We ran RPBE//rev-vdW-DF2 on Ir(acac)(CO)2 adsorbed on Ir(211) precovered with 4.4 Al per nm² (1.82 nm² cell, acac: acetylacetonate) (remark: the same calculation in rev-vdW-DF2 missed its lab check on clean surfaces; an adsorbed state may be short-lived) and found that its chemisorption or physisorption energy (negative if bound) is -1.77 eV and its change in adsorbate binding energy from the clean surface (positive = weakened, negative = strengthened) is 0.21 eV.